compound & symmetry & system & functional & CBM depth below vacuum [eV] \\
\hline
SrCaTi2O6 & I-42m & (100) surface, 5.4 Å film & BEEF-vdW & 2.67 \\
monoclinic BaTiS$_4$(001) slab & C2/c, #15 & 11.1 Å film & DFT (PBEsol) & 4.01 \\
CaPtAs & Pmc21 & (110) surface, 7.8 Å film & HISS & 3.24 \\
Rb3AuSn4 & Pmmn & (001) surface, 13.1 Å film & DFT-LDA & 3.17 \\